| formula | case | functional | remark | Bader net atomic charge of the reacting O at the saddle point [e] | Bader net atomic charge of the reacting Ru at the saddle point [e] | Bader net atomic charge of the reacting C at the saddle point [e] |
|---|---|---|---|---|---|---|
| OH-terminated amorphous SiO₂ (4.1 OH nm⁻²) | reaction Ru(chd)(CO)3 → Ru(chd)(CO)2* + CO (Ru(chd)(CO)3 = tricarbonyl(1,3-cyclohexadiene)ruthenium) at a full inhibitor layer of (dimethylamino)trimethylsilane (bound by SiMe3(NMe2) + H* → SiC3H9* + C2H7N; 2.8 per nm²), less one molecule per cell,, 1.45 nm² cell | r²SCAN+rVV10 | one patch of a glass that a learned potential made; the slab has a lower form | -1.67 | 0.79 | 1.17 |